DFT results

Bi1 S3 Y1 (space group Pnma) by r²SCAN -> net magnetic moment 0.00 μB/atom